According to rev-vdW-DF2//r2SCAN+rVV10, AlMe3 adsorbed on bare Si(111), with adatoms and rest atoms (2×2) (coverage 0.65 per nm², intact) (remark: the same calculation in r2SCAN+rVV10 missed its lab check; at best metastable, as a reacted form is lower in r2SCAN+rVV10) has an adsorption energy referenced to half a gas-phase Al2Me6 dimer of -0.62 eV. At the RPBE on rescaled r2SCAN geometries level, B trapped at a vacancy of Ni in NiAl [Pm-3m] (remark: not checked against measurements) shows a log10 of the vacancy concentration per host atom required to trap 50% of the B at 100 °C of -15.1, a log10 of the vacancy concentration per host atom required to trap 50% of the B at 400 °C of -8.8 and a log10 of the vacancy concentration per host atom required to trap 50% of the B at 800 °C of -5.8. According to r2SCAN, an O atom (bonded to 3 Ga; 3.02 Å from the defect) at interstitial H (charge -1; as H on metal; nearest metals Zn at 1.7 Å, Ga at 1.7 Å, Zn at 3.1 Å, Ga at 3.2 Å and Zn at 3.2 Å) in Ga-Zn-O in the amorphous phase (Ga:Zn at. ratio 5:1) (remark: such values missed their lab check; a learned potential made the glass; usually not the lowest form at this charge; includes a lasting rearrangement of the glass) has a nuclear quadrupole coupling constant C_Q of ¹⁷O of 6.35 MHz and an asymmetry parameter η of the electric field gradient tensor of 0.32. At the rev-vdW-DF2 level, SiMe3(NEt2) adsorbed on bare RuO2(110) (coverage 0.85 per nm², intact) (remark: the same calculation in r2SCAN+rVV10 missed its lab check; at best metastable, as a reacted form is lower in r2SCAN+rVV10) shows an electronic adsorption energy ΔE_ads, exothermic negative of -1.44 eV. According to r2SCAN, a freestanding (112̄0) thin film (t = 1.78 nm) of Os [P6₃/mmc, no. 194] (13 monolayers) (remark: the relaxation wasn't fully converged; magnetic here, unlike the bulk, perhaps spuriously; functionals differ widely on its moments) has a N(E_F) of 0.748 states/(eV atom). At the r2SCAN+rVV10//rev-vdW-DF2 level, CH₃NH(a) → CH₃N(a) + H(a) on the Al-terminated (100) face of RuAl (remark: the same calculation in rev-vdW-DF2 missed its lab check) shows an E_a from the adsorbed reactant of 1.48 eV. At the r2SCAN level, the hop of a host Nb atom into an adjacent Nb vacancy in Nb [Im3̄m, no. 229] (2.86 Å hop along (0.5, 0.5, 0.5) in fractional coordinates) (remark: not checked against measurements) shows a migration energy E_m of 0.63 eV. According to r2SCAN, an In atom (bonded to 5 O; 3.06 Å from the defect) at interstitial H (charge -1; as H on metal; nearest metals In at 1.9 Å, In at 1.9 Å, In at 3.1 Å, Zn at 3.1 Å and Zn at 3.2 Å) in amorphous In-Zn oxide (In:Zn = 1:2) (remark: such values missed their lab check, which had only other elements; a learned potential made the glass; usually not the lowest form at this charge) has a ¹¹⁵In NMR quadrupolar coupling parameter C_Q of -290 MHz and an asymmetry parameter η of the electric field gradient tensor of 0.56. According to HSE06, As replacing O (AsO) in corundum (Al₂O₃) (Δμ_i = 0 for all elements, relative to the elemental phases) (remark: not checked against measurements) has a formation energy (E_F = E_g/2) of 12.33 eV, a q minimizing the formation energy E_f(q) at E_F = E_g/2 above the VBM of 0.00 e, a formation energy (charge +3, Fermi level at VBM) of 1.53 eV, a formation energy (charge +1, Fermi level at VBM) of 8.51 eV, a formation energy (charge 0, Fermi level at VBM) of 12.33 eV and a formation energy (charge -1, Fermi level at VBM) of 16.95 eV. At the ωB97M-V/SMD//B3LYP-D4 level, the aqueous cleavage of the Si-O bond of Si(OSiH3)3-OSiH3 (a cluster model of SiO2) by water (3 further explicit waters, in pure water, associative path) (remark: this method missed its lab check; the change with temperature is unreliable) shows an effective activation Gibbs energy at 80 °C (maximum rise above the lowest preceding minimum, reactants included) of 100.9 kJ mol⁻¹, a log10 k (Eyring, per bond, k in s⁻¹, 80 °C, pure water) of -2.1, an effective activation Gibbs energy at 160 °C (maximum rise above the lowest preceding minimum, reactants included) of 118.1 kJ mol⁻¹ and a log10 k (Eyring, per bond, k in s⁻¹, 160 °C, pure water) of -1.3. At the r2SCAN ΔSCF level, the N-Si pair (NO–SiHf) in HfZrO₄ [Pc, no. 7] (polar orthorhombic phase, Hf and Zr in alternate (001) planes, charge -1, on the O site with 2 Hf at 2.12 to 2.24 Å and 2 Zr at 2.15 to 2.26 Å, atom: Si with 3 O at 1.64 to 1.74 Å, 1 N at 1.67 Å and 2 Zr at 2.93 to 2.94 Å, part of the defect) (remark: such values missed their lab check; the frozen core may make Si's shifts 10 to 20% too large) shows a Si 2p XPS chemical shift vs. Si on the Hf site (q = 0) of -0.95 eV, an initial-state term of ΔE_B(Si 2p) (reference: Si on the Hf site, defect charge 0) of -0.74 eV and a final-state screening term in ΔE_B(Si 2p) relative to Si_Hf(q = 0) of -0.21 eV. According to transition-state theory on ωB97M-V//r2SCAN+rVV10, the reaction O-H* + IiPr → O* and (IiPr·H)* (IiPr = 1,3-diisopropylimidazol-2-ylidene) on a-SiO₂ (4.1 OH/nm²) (in-plane cell area 1.45 nm², pressure of the gas 10 Pa) (remark: r2SCAN+rVV10 missed its lab check on sticking probabilities; no saddle was found; one patch of a glass that a learned potential made; the product can fall back, so it assumes a further step that takes 1 s; the reference surface relaxed to a lower form; the slab has a lower form) has a log10 of net reaction events per site per second at 150 °C, disregarding competing reactions of 4.3, a log10 of net reaction events per site per second at 250 °C, disregarding competing reactions of 4.3, a log10 of net reaction events per site per second at 350 °C, disregarding competing reactions of 3.1 and a log10 of net reaction events per site per second at 450 °C, disregarding competing reactions of 0.6. According to r2SCAN-D4//ωB97X-D3(BJ), the reaction SnOCl(g) + e⁻ → SnCl⁺(g) + O⁻(g) + e⁻ (remark: not checked against measurements) has an E_th (thermochemical, 0 K) of 9.32 eV. According to PBE0-D3(BJ)//ωB97X-D3(BJ), the gas-phase dissociative electron attachment e⁻ + LaEtCl2 → LaEtCl⁻ (rearranged) + Cl (remark: not checked against measurements) has an E_th (thermochemical, 0 K) of 4.52 eV. According to optB88-vdW//rev-vdW-DF2, CH₃NCH₂ on the (111) surface of copper (remark: the same calculation in rev-vdW-DF2 missed its lab check) has an adsorbate binding energy (negative = attractive) of -0.83 eV and a formation energy relative to CH₄(g), NH₃(g) and H₂(g) of 2.22 eV. According to r2SCAN, Be replacing Ti (BeTi) in rutile TiO₂ [P4₂/mnm, no. 136] has a net atomic charge of Be from Bader analysis, defect charge state +2 of 1.77 e and a net atomic charge of Be from Bader analysis, defect charge state -2 of 1.77 e.